{"compound": "Nb6PdTa5", "space_group": "Immm", "system": "(001) facet, 6.9 Å film", "method": "r2SCAN meta-GGA", "surface energy γ [J m-2]": 2.7}